With DFT (r2SCAN), we obtain for He_i diffusion in orthorhombic titanium monosilicide (TiSi) (Pnma) (remark: not checked against measurements) a migration barrier for 3D diffusion without ZPE correction of 1.01 eV and an activation barrier for 3D migration including zero-point vibrational energy of 1.04 eV.
Calculations on a free-standing (001) film of 6 cation layers cut from polar orthorhombic (Pca21) ZrO2 (polar axis c, 1×2 cell, with 2 × (OH⁻ added on the positive face and H⁺ added on the negative face), doped with 1 Ba for Zr and 1 O vacancy per 53 Å² cell, dopants in the outermost cation layer at the polarization's positive face) with r²SCAN+rVV10 (remark: this method missed its lab check; includes a lasting rearrangement of the host) yield a ΔE_seg(Ba) relative to the central layer, negative favors segregation of -2.207 eV per Ba.
With DFT (r2SCAN), we obtain for interstitial O near the interface of orthorhombic Hf0.5Zr0.5O2(100) on amorphous SiO2 (0.8 Å into the amorphous SiO2 from interface 2, bonded to 1 O + 1 Si at charge +2, bonded to 1 Hf + 2 Si at charge -2, Fermi level at the VBM of orthorhombic Hf0.5Zr0.5O2, against O2 molecules) (remark: one site in one model; not checked against measurements) an E^f (q = +1) of -0.30 eV, an E^f (q = 0) of 0.39 eV and an E^f (q = -1) of 2.76 eV.
Calculations on a layer of atomic H on the (111) facet of Mo (H at a coverage of 15.5 × 10¹⁸ atoms m⁻²) with r²SCAN+rVV10 on rescaled rev-vdW-DF2 geometries (remark: the same calculation in rev-vdW-DF2 missed its lab check on pure metals) yield a mean E_ads(H) per atom, ref. ½ H2(g), exothermic < 0 of -0.57 eV.
Calculations on gaseous AlCl2(NHtBu) (name: (tert-butylamido)dichloroaluminium) with binary-encounter-Bethe (BEB) theory on Hartree-Fock orbitals with an ωB97M-V threshold (remark: this method missed its lab check) yield a maximum total electron-impact ionization cross section of 20.9 Å².
Calculations on gaseous SbCl2(NHtBu) (name: (tert-butylamido)dichloroantimony) with PBE0-D3(BJ)//ωB97X-D3(BJ) (remark: not checked against measurements) yield a VIE of 8.87 eV, an adiabatic electron affinity (EA_a) of 1.48 eV and a first VDE of the corresponding monoanion of 2.79 eV.
Calculations on the N_i–Nb_Hf center in monoclinic hafnium oxide (P2_1/c) (charge -1, spin 1/2, about C1 symmetry, nucleus: Hf with 7 O at 2.02 to 2.28 Å, 3.28 Å from the atom with the most spin) with hybrid DFT (HSE06) (remark: hardly checked against measurements for such a metal; this charge is never the stable one; the isotropic part lacks core polarization) yield a Hf-177 isotropic HFCC of 7.10 MHz and a dipolar ¹⁷⁷Hf hyperfine coupling constant T (A∥ = a_iso + 2T) of 0.25 MHz.
With ωB97M-V//r²SCAN+rVV10, we obtain for the reaction NH3(g) + H* → NH2* + H2(g) (exchange with a surface group; the molecule's H atom bonds to the surface group's H atom, and the rest of the molecule stays on the surface) at a surface Ga atom on GaN (11-20) surface, otherwise clean (periodic surface cell, 1.14 nm²) (remark: not checked against measurements; a higher saddle may lie on the way; the barrier may be largely the molecule's release from another site; the saddle covers only a later part of the step; the saddle covers only part of the step) an activation energy of the reverse reaction starting from the adsorbed products of 0.13 eV.
With hybrid DFT (HSE06), we obtain for the point defect Cr_Al in cubic InAl3As4 (P-43m) (chemically ordered alloy) a nearest-neighbor Cr-As distance (charge state -2) of 2.53 Å and a magnitude of the Cr displacement from its lattice site for defect charge -2 of 0.01 Å.
Calculations on a C vacancy with added H near the interface of nitrided SiO2 on the polar faces of 4H-SiC (3.8 Å into the 4H-SiC from interface 1, the Si face, (0001), of 4H-SiC against nitrided SiO2) with HISS (remark: one site in one model; not checked against measurements) yield a reaction energy ΔE for passivation with H2 molecules as the atom reservoir (ΔE < 0 if exothermic, E_F at midgap in 4H-SiC) of -0.34 eV.
Calculations on a Pca2_1 HfO2 (100) slab in vacuum (6 cation layers) (c is the polar axis, 1×2 cell, bare, 2 Sc substituting Hf plus 1 missing O per 51 Å² cell, in the film's middle layers) with r²SCAN+rVV10 (remark: not checked against measurements; the doped film is only metastable; the k-mesh can miss a band edge) yield an ionization energy of the surface with the higher vacuum level of 7.67 eV, an ionisation potential referenced to the lower of the two faces' vacuum levels of 7.40 eV, an electron affinity (E_vac − E_C), higher-E_vac face of 3.68 eV, an electron affinity (EA) on the lower-vacuum-level side of 3.40 eV and a calculated band gap (counting any surface states) of 4.00 eV.
With r²SCAN molecular dynamics, we obtain for the recoil ejection of GeCl from the surface of Si0.5Ge0.5(100)-(2×1), with one Cl on each dimer atom (kick 50° from the outward normal at a random open azimuth to the group GeCl as a whole, which has 2 Ge-Ge and 1 Ge-Si bonds to the surface and whose Ge lies 2.05 Å below the highest atom, 1.22 nm² cell at 0 K, one trajectory after a recoil of 8.153 eV) a magnetization integrated over the atomic spheres of the GeCl at 22.01 fs of 0.00 μB, a magnetization integrated over the atomic spheres of the GeCl at 48.74 fs of 0.00 μB, a magnetization integrated over the atomic spheres of the GeCl at 77.84 fs of 0.14 μB, a magnetization integrated over the atomic spheres of the GeCl at 111.41 fs of 0.13 μB, a magnetization integrated over the atomic spheres of the GeCl at 149.15 fs of 0.09 μB and a magnetization integrated over the atomic spheres of the GeCl at 180.83 fs of 0.06 μB.
Calculations on a Ga dangling bond (backed by three N) after Br addition, near the interface of Si3N4 on the polar faces of GaN (depth 0.6 Å in the GaN, Ga-polar (0001) face against Si3N4, interface 1) with hybrid DFT (HSE06) (remark: one site in one model; a metastable level; the glass itself may hold the carrier; a lower structure may be missing; the passivant also bonds to other atoms; the carrier is trapped on other atoms nearby; this method missed its lab check) yield an E_t − E_v (+1/0), GaN of 0.65 eV.
With HSE06 ΔSCF, we obtain for an O atom (bonded to 2 Si at 1.65 to 1.66 Å with an angle of 160°; 2.7 Å from the defect's centre; 2.4 Å into the amorphous SiO2 from the Si0.75Ge0.25/SiO2 interface at the channel's upper face) at a Si dangling bond (backed by one Ge, one O and one Si) with added OH (charge 0; 0.2 Å into the amorphous SiO2 from the Si0.75Ge0.25/SiO2 interface at the channel's upper face) in a stack of HfO2/SiO2 on strained Si0.75Ge0.25(001) with the in-plane lattice constant of Si (remark: atoms' shifts narrowly missed their lab check; one small model of the interface; the alloy is an ordered stand-in) an O 1s BE shift vs. the same atom without the defect of 0.21 eV.
Calculations on tin diffusion by exchange with a vacancy in hexagonal molybdenum phosphide (MoP) (P-6m2) (replacing phosphorus, with a phosphorus-site vacancy as its partner) with PBEsol on r²SCAN geometries (remark: not checked against measurements) yield an impurity–vacancy binding energy (positive if attractive) of 0.08 eV.
Calculations on a Zr atom (in ClZr; bonded to Cl, and to 3 O of the surface) of the adsorbed product of the step O-H* + (O)2ZrCl2* → (O)3ZrCl* + HCl (earlier: ZrCl4 binds at O-H and loses Cl as HCl, then the grafted group loses Cl as HCl to another O-H) on hydroxylated α-Al2O3(0001), with 15.3 bridging OH per nm² (coverage 0.73 per nm²) with HSE06 ΔSCF on r²SCAN+rVV10 geometries (remark: not checked against measurements; the product may have lower forms; less sure for a transition metal in a compound) yield a ΔE_B(Zr 3d5/2) relative to Zr bound to 4 Cl in ZrCl4(g) of -3.87 eV.
With LAK on r²SCAN geometries, we obtain for an O atom (bonded to 1 In, 1 Ga and 2 Zn; 3.33 Å from the defect) at an O vacancy (charge 0; the missing O was bonded to 1 In, 1 Ga and 1 Zn; nearest metals In at 2.3 Å, Zn at 2.3 Å, Ga at 2.6 Å, Ga at 2.6 Å and Zn at 3.2 Å) in amorphous phase of In-Ga-Zn-O with 1:4:1 cation stoichiometry (remark: such values missed their lab check; a learned potential made the glass; it may ionize in a larger cell; includes a lasting rearrangement of the glass) a ¹⁷O NMR quadrupolar coupling parameter C_Q of 2.25 MHz.
With hybrid DFT (HSE06), we obtain for a Ge dangling bond (backed by three Ge) with added H near the interface of GeO2 on Ge(001) (0.8 Å into the Ge from interface 1) (remark: one site in one model; a lower structure may be missing; not checked against measurements) a H binding energy at fixed charge state q = 0 (free-atom reference, positive = bound) of 3.03 eV, a BE relative to gas-phase atomic H (E_F − E_V = 0 in Ge, positive = favorable binding) of 3.03 eV, an energy gained on binding a free hydrogen atom when the Fermi level lies at germanium mid-gap of 2.76 eV and a dissociation energy to release a free H atom with the Fermi level at the CBM of Ge (positive if bound) of 2.43 eV.
With PBE0-D3(BJ)/SMD//B3LYP-D4, we obtain for the aqueous cleavage of the Si-Ge bond of Si(OH)3-Ge(SiH3)3 (a cluster model of SiGe) by HF (3 further explicit waters, etchant at 1 mol/L, associative path) (remark: this method missed its lab check) a G_rel of the reactant complex (RC) at 25 °C, with the infinitely separated reactants set to zero of 14.5 kJ mol⁻¹, a ΔG of TS1 for Si-F bond formation at 25 °C with respect to the separate reactants of 56.8 kJ mol⁻¹, a Gibbs free energy of the first intermediate (adduct) relative to the separated reactants at 25 °C of 39.1 kJ mol⁻¹, a ΔG‡(TS2) with respect to the separated reactants for Si–Ge bond scission at 25 °C of 40.1 kJ mol⁻¹, a G(INT2) − G(separated reactants) at 25 °C (bond broken, new group on the center) of 14.2 kJ mol⁻¹ and a ΔG(TS3, H transfer) vs. separated reactants at 25 °C of 14.8 kJ mol⁻¹.
Calculations on the gas-phase ligand exchange SiF4 + SiH2Cl2 → SiHF3 + SiHCl2F with ωB97X-D3(BJ) yield a Si-H bond length in the first product (bond formed by the reaction) of 1.46 Å, a first-product Mayer bond order for the newly created Si–H bond of 0.97, a Hirshfeld partial charge on the Si atom of the first product of 0.61 e, a d(Si–F) of the new bond in the second product of 1.59 Å, a Mayer bond index for the Si-F bond formed in the second product of 1.15 and a Si Hirshfeld charge (product 2) of 0.43 e.
Calculations on the band of the S-H stretch of weakly hydrogen-bonded SH bonded to Ge (one mode per cell) at the reacting site after the step S-H* + MoO2Cl2 → S-MoO2Cl* + HCl on fully passivated Ge(100)-2×1 with one SH on each dimer atom along one side of the row and one H on each along the other (supercell cross-section 1.3 nm²) with rev-vdW-DF2 (remark: not checked against measurements; the product may have lower forms) yield an IR band intensity per simulation cell (electric field along the surface normal) of 0.1 km/mol.
Calculations on a Ga atom (bonded to 5 O; to 4 O without the defect; 2.67 Å from the defect) at interstitial H (charge -1; as a hydroxyl; nearest metals Ga at 2.4 Å, Ga at 2.7 Å, Ga at 2.7 Å, Zn at 2.7 Å and Zn at 2.7 Å) in amorphous phase of In-Ga-Zn-O with 1:3:2 cation stoichiometry with DFT (r2SCAN) (remark: not checked against measurements; a learned potential made the glass; metals trap two of the electrons, and in HSE06 such forms are almost never as stable as charge +1; includes a lasting rearrangement of the glass; without the cell's charged background, about 0.2 eV higher per unit of positive charge; with the core hole its sign may differ) yield an initial-state Ga 1s core-level binding energy shift relative to the Ga average in the defect-free film of -0.10 eV and a defect-induced initial-state shift in the Ga 1s binding energy of the same atom of -0.37 eV.
Calculations on cubic platinum dialuminide (PtAl2) (Fm-3m) (CaF2-type, uniaxial tensile stress along [111] superimposed on a fixed hydrostatic pressure of 4 GPa, other stresses relaxed, stress and strain measured from the pressurized state) with RPBE (remark: past the first instability in r2SCAN) yield a true tensile stress at 15% strain of 12.5 GPa, a true tensile stress at 17.5% strain of 13.6 GPa, a true tensile stress at 20% strain of 14.4 GPa, a true tensile stress at 22.5% strain of 15.5 GPa, a true tensile stress at 25% strain of 16.6 GPa and a true tensile stress at 27.5% strain of 17.5 GPa.
Calculations on the aqueous species Pd(HSO4)(H2O)3⁺ (square planar, singlet, ligand bound by 1 sulfuryl O, protonated at sulfuryl O; ligand, in any protonation state: sulfate) with ωB97M-V/SMD//B3LYP-D4 with no outer waters yield a HOMO eigenvalue of -10.830 eV, a lowest unoccupied MO energy (orbital may be spatially diffuse) of -1.076 eV, a ΔE_solv (continuum model) of -416.9 kJ mol⁻¹ and a dipole moment relative to the centre of mass of 18.80 D.